Computed values

## proton bound to O at the 180° domain wall on (100) in tetragonal BaTiO3, strained to match SrTiO₃ in a and b, defect carrying charge +1 at (0, 0.5, 0.5) in units of the non-polar parent's lattice vectors, sheet density of one defect per 65 Å² of wall, wall translated with a flat profile
r2SCAN+rVV10 results
remark: not checked against measurements
domain-wall motion barrier without the defect, for the same wall area: 0.296 eV

## splitting of surface-bound C₂H₂ into 2 surface-bound CH fragments on rhodium(111) with a pre-existing zinc coverage of 15.9 atoms per nm², supercell area of 1.01 nm²
harmonic transition-state theory on RPBE//rev-vdW-DF2 results
remark: the saddle has no imaginary mode on a rigid slab
log10 of the rate constant of the forward reaction in s⁻¹ at 200 °C: -12.1
log10 of the rate constant of the forward reaction in s⁻¹ at 300 °C: -7.7
log10 of the rate constant of the forward reaction in s⁻¹ at 400 °C: -4.7
300 °C reverse rate constant per site at unit coverages, log10(k/s⁻¹): 9.9
log10 of the reaction probability per gas-surface collision at 300 °C: -25.0

## the reaction Ru(EtCp)(dmpd)* → Ru(EtCp)* + dmpd* on Ru(0001) precovered with 1.3 dmpd per nm², 1.59 nm² cell, dmpd: 2,4-dimethylpentadienyl
harmonic transition-state theory on r2SCAN+rVV10//rev-vdW-DF2 results
remark: the same calculation in rev-vdW-DF2 missed its lab check on clean surfaces' barriers; only an estimate, as no saddle converged; may be too fast, as any rise to the separated fragments isn't counted
log10 of the rate constant of the forward reaction in s⁻¹ at 200 °C: 1.9
log10 of the rate constant of the forward reaction in s⁻¹ at 300 °C: 3.6
log10 of the rate constant of the forward reaction in s⁻¹ at 400 °C: 4.8

## cubic AlRu [Pm-3m], shear plane (112), shear direction [-1-11], remaining stresses zero
DFT (r2SCAN) results
true (Cauchy) shear stress when sheared by 1.4%: 1.43 GPa
true (Cauchy) shear stress when sheared by 3.5%: 3.54 GPa
true (Cauchy) shear stress when sheared by 7%: 6.92 GPa
true (Cauchy) shear stress when sheared by 10.5%: 10.1 GPa
true (Cauchy) shear stress when sheared by 14%: 12.9 GPa
true (Cauchy) shear stress when sheared by 17.5%: 15.3 GPa

## gaseous CuCl(SMe2), name: chloro(dimethyl sulfide)copper
ωB97M-V//ωB97X-D3(BJ) results
Cl 3p character of the orbital vacated on vertical ionization: 46 %
Cu 3d character of the orbital vacated on vertical ionization: 45 %
S 3p character of the orbital vacated on vertical ionization: 4 %
rms radius of the orbital vacated by ionization without geometry relaxation: 1.6 Å

## bare (110) face of GaSb, surface Ga atom (bonded to 3 Sb; 0.8 Å below the surface's top heavy atom; one of 6 alike)
PBEsol ΔSCF on r2SCAN+rVV10 geometries results
remark: its calibration, in a metal, may not carry over; less sure, as electrons probably drifted into a level that the hole pulls down
gallium 2p3/2 ionisation energy referred to the vacuum level and calibrated against one measured line: 1121.60 eV

## Br adlayer on the Si-terminated Mo₃Si(110) surface, supercell area of 1.35 nm²
RPBE//rev-vdW-DF2 results
remark: not checked against measurements; at best metastable in rev-vdW-DF2
ΔEf per adsorbate at 11.8 nm^-2 vs. Br₂(g), mean: -0.27 eV

## tBuOH adsorbed on α-quartz SiO2(0001) with 9.7 geminal silanols per nm², 0.70 intact molecules per nm²
r2SCAN+rVV10 results
surface deformation energy: 0.33 eV
adsorbate distortion energy: 0.02 eV
adsorbate-slab interaction energy, excluding deformation energies: -1.11 eV
E_ads,nl (nonlocal dispersion part of the adsorption energy): -0.22 eV

## non-crystalline InGaZnO₄, Ga atom (bonded to 4 O; 3.81 Å from the defect) at an O vacancy holding one H (charge +1; as H on metal; the missing O was bonded to 1 In and 2 Zn; nearest metals Zn at 2.0 Å, In at 2.1 Å, Zn at 2.3 Å, Ga at 2.8 Å and Ga at 3.0 Å)
HSE06 on r2SCAN geometries results
remark: such values missed their lab check; a learned potential made the glass
⁷¹Ga NMR quadrupolar coupling parameter C_Q: 10.1 MHz

## amorphous In-Ga-Zn oxide (In:Ga:Zn = 1:3:6), O atom (bonded to 1 In, 1 Ga and 2 Zn; 3.48 Å from the defect) at an O vacancy holding one H (charge -1; as H on metal; the missing O was bonded to 2 In, 1 Ga and 1 Zn; nearest metals In at 2.0 Å, Zn at 2.0 Å, Ga at 2.5 Å, In at 2.6 Å and Zn at 3.1 Å)
DFT (r2SCAN) results
remark: such values missed their lab check; a learned potential made the glass; the structure isn't a minimum in HSE06; metals trap two of the electrons, and in HSE06 such forms are almost never as stable as charge +1; includes a lasting rearrangement of the glass; the sign means little, as η is near 1
oxygen-17 quadrupolar coupling C_Q: 1.32 MHz
quadrupole asymmetry parameter η: 0.92

## m-HfO₂, N_O–N_O center, charge +1, spin 1/2, on the O site with 3 Hf at a mean 2.08 Å and the O site with 3 Hf at a mean 2.08 Å, about C1 symmetry, nucleus: N with 1 N at 1.36 Å and 3 Hf at 2.19 to 2.20 Å, part of the defect, 1.36 Å from the atom with the most spin
hybrid DFT (HSE06) results
remark: the sign means little, as η is near 1
e²Qq/h (¹⁴N): 3.65 MHz
η: 0.90

## amorphous mixed oxide of indium, gallium and zinc in the atomic proportions 3:1:2, O atom (neighbours Ga at 1.85 Å (which has 3 O), In at 2.17 Å (6 O), In at 2.22 Å (6 O); 3.18 Å from the defect) at an O vacancy (charge +1; the missing O was bonded to 2 In, 1 Ga and 1 Zn; nearest metals Ga at 1.8 Å, In at 2.2 Å, In at 2.6 Å, Zn at 2.7 Å and Ga at 3.7 Å)
HSE06 on r2SCAN geometries results
remark: a learned potential made the glass; it may ionize in a larger cell; this form is never the stable one in HSE06
integrated s spin density within the atom's PAW sphere: 0.006 electrons
p-orbital spin population in the atom's PAW sphere: 0.049 electrons

## gaseous MgFCl⁺, doublet, cation of: chlorofluoromagnesium
ωB97X-D3(BJ) results
Mg partial atomic charge (Hirshfeld): 1.03 e
F partial atomic charge (Hirshfeld): -0.39 e
Cl partial atomic charge (Hirshfeld): 0.36 e
Hirshfeld spin population on the Mg atom: 0.02
Hirshfeld spin population on the F atom: 0.00
Hirshfeld spin population on the Cl atom: 0.98

## parallel bilayer of MoSi2N4 in AbBcBbA AbBcBbA stacking, site letters run upward through the stack, cations lowercase and anions uppercase
rev-vdW-DF2 results
remark: not checked against measurements; sensitive to the choice of valence shells
energy relative to AbBcBbA BcCaCcB stacking: 56.58 meV per unit cell
interlayer separation measured between the facing planes of atoms: 3.474 Å

## a-Al₂O₃ with an OH site density of 7.2 sites/nm², reaction [C2H3O2]* + AlMe3 → Me* + [C2H3O2]AlMe2* (AlMe3 = trimethylaluminium) at a full inhibitor layer of acetic acid (bound by AcOH + OH* → C2H3O2* + H2O; 5.4 per nm²), less one molecule per cell,, surface cell area 1.11 nm²
rev-vdW-DF2//r2SCAN+rVV10 results
remark: not checked against measurements; a chelated product may be lower; one patch of a glass that a learned potential made; other bonds change too; the reference layer relaxed to a lower form; the slab has a lower form
reaction energy from the separated reactants to the adsorbed products: -0.32 eV

## amorphous gallium-zinc oxide (5:1 Ga:Zn), O atom (bonded to 2 Ga and 1 Zn; to 1 Ga and 2 Zn without the defect; 2.45 Å from the defect) at interstitial H (charge -1; as H on metal; nearest metals Zn at 1.7 Å, Ga at 1.7 Å, Zn at 3.1 Å, Ga at 3.2 Å and Zn at 3.2 Å)
HSE06 on r2SCAN geometries results
remark: such values missed their lab check; a learned potential made the glass; usually not the lowest form at this charge; includes a lasting rearrangement of the glass
oxygen-17 quadrupolar coupling C_Q: 4.93 MHz

## 4H-SiC, Se_C center, ground-state configuration in each charge state
hybrid DFT (HSE06) results
remark: not checked against measurements
lowest principal value of the force dipole tensor at defect charge q = +2, Fermi level at the top of the valence band (positive when it dilates the crystal): 12.7 eV
middle of the three eigenvalues of the elastic dipole P, charge state q = +2, Fermi level pinned at the VBM, P > 0 for expansion: 22.0 eV
maximum principal elastic dipole, charge +2, EF − E_VBM = 0 (positive for expansion): 22.0 eV

## Ti(CH2)(CH3)Cp2 adsorbed on Si-terminated C49-TiSi2(021) (axes a < c < b)
RPBE//rev-vdW-DF2 results
remark: the same calculation in rev-vdW-DF2 missed its lab check
ΔEf (vs. Ti(s), CH₄(g), H₂(g)): 13.45 eV

## solid W(iPr-amd)(C5Me5)(CO)2, molecular crystal, P212121, Z = 4 (primitive cell)
r2SCAN+rVV10//rev-vdW-DF2 results
remark: the same calculation in rev-vdW-DF2 missed its lab check on differences between like compounds
static-lattice sublimation energy: 147.1 kJ mol⁻¹
latent heat of sublimation at 298 K, estimated by subtracting 2RT from the static energy: 142.1 kJ mol⁻¹

## hydroxylated monoclinic ZrO2(-111), with 4.5 bridging OH per nm², reaction O-H* + MoO2Cl2 → O-MoO2Cl* + HCl (first ligand exchange), 1.33 nm² cell
r2SCAN+rVV10 results
transition-state interatomic distance of the H–Cl bond made in the reaction: 1.77 Å
transition-state interatomic distance of the Mo–O bond made in the reaction: 1.93 Å
d(O–H) at the TS (bond cleaved): 1.07 Å
d(Mo–Cl) at the TS (bond cleaved): 3.38 Å
νi(TS), lower bound: 58 1/cm

## gaseous RuHF2⁻, triplet, anion of: difluorohydridoruthenium
PBE0-D3(BJ)//ωB97X-D3(BJ) results
remark: the singlet is spin-contaminated, so the true gap is probably about twice this
singlet energy relative to the triplet (without ZPE): 0.38 eV

## V6C5 [P3112]
RPBE//rev-vdW-DF2 results
remark: not checked against measurements
harmonic formation enthalpy at 298 K: -0.568 eV per atom

## gas-phase dissociation SiH(NiPr2)⁺ → SiH + NiPr2⁺ (rearranged)
ωB97M-V//ωB97X-D3(BJ) results
remark: not checked against measurements
energy of dissociation at 0 K: 1.41 eV

## an O vacancy near the interface of Al2O3 on Si(001), 0.2 Å into the amorphous Al2O3 from interface 1, the upper (001) face of Si against Al2O3, total charge 0, reaction: among the atoms of the O vacancy + H2, a step that breaks Si-Si, Al-O, O-Al, O-Al and H-H and forms Si-H, Si-H, Si-H and Al-H
r2SCAN+rVV10 results
remark: one path at one site in one model; not checked against measurements
energy difference between final and initial states, E_f − Ei: 0.55 eV